| Formula | Space group | System | Theory | Remark | Result |
|---|---|---|---|---|---|
| monoclinic Cu3 In2 Pd4(010) surface | C2/m | 4.0 Å film | DFT-r2SCAN | - | mean nearest-neighbour distance 2.602 Å; film thickness t from the outermost nuclear positions 2.471 Å; minimum nearest-neighbour distance 2.487 Å |
| Au4InSn5 | C2/m | Li substituting for Au (next to 2 In and 4 Sn), 1 in 20 | DFT-PBEsol | doubtful: the result may have an error that comes from the set-up or the analysis | mean distance between the dopant and its 6 nearest neighbours 2.908 Å |